Task: estimate the DFT (r2SCAN) result for Au₃Pt₃WMo in I4mm, #107 (remark: doubtful: it includes the strain energy of another functional's geometry).
Answer: ΔHf 0.34 eV atom⁻¹

Task: estimate the DFT-PBE result for a (111) thin film of Ni₃Pt (about 8 Å thick, with Al for the outermost Pt).
Answer: mean nearest-neighbour (NN) spacing 2.520 Å, thickness between the outermost atoms 6.314 Å and substituent–host NN distance in the slab 2.568 Å

Q: What does DFT-PBEsol give for B2 FeCo in Pm3̄m, #221?
A: The density of states within about 0.4 eV of the Fermi energy is 0.716 states/eV per atom, the spin polarisation in the vicinity of the Fermi level is -56.32 % and the largest atomic spin magnetic moment is 2.775 μ_B.
When FeCo (Pm-3m) is measured, the ordered moment is 2.9 μB (for Fe, ordered alloy, neutron diffraction and magnetometer).

Q: What does DFT-PBEsol give for the (11-20) surface of InGaN2 in P3m1 (5.0 Å film) (remark: doubtful: it includes the strain energy of another functional's geometry)?
A: The surface energy is 1.53 J/m2.

Q: What does DFT-PBE give for the (001) surface plane of MgSiO₃ (magnesium metasilicate) in Pnma, #62 (9.7 Å film)?
A: The surface energy is 1.26 J/m2.

Q: What does rev-vdW-DF2 give for the (100) surface plane of Al₂BaTe₄ in I422, #97 (4.2 Å film)?
A: The VBM depth below vacuum is 5.26 eV.

Task: estimate the DFT (LDA) result for a neutral Ag vacancy (site 2 of 2) in Ag2GaVTe4 in I-4 (32-atom cell, from the pure elements).
Answer: ΔEf 0.11 eV

Task: estimate the DFT-PBE result for the (110) surface of SnPb2S3 in I4/mmm (6.0 Å film).
Answer: VBM depth below vacuum 4.36 eV